First-principles data

Crystal; Symmetry; Case; Theory; Vacuum work function [eV]
orthorhombic TaVN2(100) surface; #44; 8.5 Å film; PBEsol; 4.33